Computed values

titanium substituting for aluminum at the 180-degree domain wall on (10-10) in wurtzite AlN (inversion domain boundary of zigzag IDB* type, charge state +1, wall area per defect 93 Å²) was studied in r²SCAN on r²SCAN+rVV10 geometries (remark: not checked against measurements; uncorrected for its images' field, which can attract the wall), where its E_bind (defect–wall, positive when attractive) equals 0.061 eV and its unsigned energy difference of the defect between the two domains equals 0.000 eV.